At the TASK level, a Si dangling bond (backed by two C and one N) with added SH near the interface of nitrided SiO2 on 4H-SiC(11-20) (depth 0.7 Å in 4H-SiC, interface 2) (remark: one site in one model; shallow levels aren't counted; a lower structure may be missing) shows a thermodynamically stable charge state over the entire 4H-SiC band gap of 0.00 e.